When CuSe$_2$Ta [P6$_3$mc] is calculated with r2SCANh, the calculated energy band gap is 0.4 eV.